Simulation summary

Calculations on monoclinic MoV2Te6 (C2/m, monoclinic) (under uniaxial strain of +1.5% in the [100] direction, other dimensions fixed) with HSE06+D3(BJ) (remark: doubtful) yield an electronic DOS in a window of about ±0.2 eV centered on the Fermi energy of 0.231 states/eV per atom. With rVV10, we obtain for cubic ZnOsMnMo (F-43m, cubic) an electronic DOS in a window of about ±0.2 eV centered on the Fermi energy of 0.738 states/eV per atom, a mean Fermi velocity ⟨vF⟩ of 2.635 10⁵ m/s, a spin polarization P close to the Fermi level of -69.15 % and a maximum spin magnetic moment on a single atom of 0.945 μB. With r2SCAN, we obtain for monoclinic Ni3ZrGe2Si2 (Pm, monoclinic) ([010]–[100] shear strain: +1.8%) an electronic DOS in a window of about ±0.2 eV centered on the Fermi energy of 0.368 states/eV per atom, a strain energy of 0.865 meV atom⁻¹ and a shearing stress of 1.078 GPa. With WC, we obtain for Co7Cu (Fm-3m) (on the lattice of Pd7Cu) an electronic DOS in a window of about ±0.2 eV centered on the Fermi energy of 1.588 states/eV per atom, a spin polarization P close to the Fermi level of -77.07 % and a maximum spin magnetic moment on a single atom of 1.875 μB. With PBEsol, we obtain for FeS (P63/mmc) an electronic DOS in a window of about ±0.2 eV centered on the Fermi energy of 1.051 states/eV per atom, a Voigt–Reuss–Hill shear modulus of 99.04 GPa, a Young's modulus (Voigt–Reuss–Hill average) of 255.8 GPa, a c11 of 317.4 GPa, a c12 of 157.5 GPa and a c13 of 125.7 GPa. Calculations on MoIrNi (P21/m) (-1.5% biaxial strain in the (001) plane, other dimensions held) with PBEsol yield an electronic DOS in a window of about ±0.2 eV centered on the Fermi energy of 0.721 states/eV per atom, a strain energy of 12.78 meV atom⁻¹ and a direction-averaged in-plane stress σip (positive for tension) of -10.81 GPa. With LDA, we obtain for trigonal SnAu2Ga2 (P3m1, trigonal) an electronic DOS in a window of about ±0.2 eV centered on the Fermi energy of 0.424 states/eV per atom. With r²SCAN-L, we obtain for tetragonal CuRuMg2 (P4/mmm, tetragonal) an electronic DOS in a window of about ±0.2 eV centered on the Fermi energy of 0.451 states/eV per atom and a mean Fermi velocity ⟨vF⟩ of 4.539 10⁵ m/s. Calculations on rhombohedral SnInAu (R3m, rhombohedral) with r2SCAN yield an electronic DOS in a window of about ±0.2 eV centered on the Fermi energy of 0.427 states/eV per atom. Calculations on LaPdInGa2 (Imm2) with PBEsol yield an electronic DOS in a window of about ±0.2 eV centered on the Fermi energy of 0.477 states/eV per atom. Calculations on CaBe2Ge2-type Ir2YSi2 (-2.4% [001] uniaxial strain) with r2SCAN yield an electronic DOS in a window of about ±0.2 eV centered on the Fermi energy of 0.453 states/eV per atom, a strain energy of 6.161 meV atom⁻¹ and a stress along the uniaxial loading direction (positive for tension) of -4.864 GPa. Calculations on tetragonal Ru2NdAsP (I4mm, tetragonal) with PBEsol (remark: doubtful) yield an electronic DOS in a window of about ±0.2 eV centered on the Fermi energy of 1.939 states/eV per atom. Calculations on tetragonal TaHfGe (P4/nmm, tetragonal) with LAK yield an electronic DOS in a window of about ±0.2 eV centered on the Fermi energy of 0.325 states/eV per atom. With r2SCAN, we obtain for rhombohedral CuSr2Ge (R3m, rhombohedral) (remark: doubtful) an electronic DOS in a window of about ±0.2 eV centered on the Fermi energy of 0.627 states/eV per atom and a mean Fermi velocity ⟨vF⟩ of 3.272 10⁵ m/s. With BEEF-vdW, we obtain for tetragonal Fe2RuCr (P4/mmm, tetragonal) (+0.8% [110] uniaxial strain) (remark: doubtful) an electronic DOS in a window of about ±0.2 eV centered on the Fermi energy of 1.208 states/eV per atom, a mean Fermi velocity ⟨vF⟩ of 3.054 10⁵ m/s, a spin polarization P close to the Fermi level of -24.07 %, a maximum spin magnetic moment on a single atom of 2.167 μB, a strain energy of 0.600 meV atom⁻¹ and a stress along the uniaxial loading direction (positive for tension) of 1.932 GPa. Calculations on trigonal Ti4Mg2CN (P-3m1, trigonal) with WC yield an electronic DOS in a window of about ±0.2 eV centered on the Fermi energy of 0.718 states/eV per atom.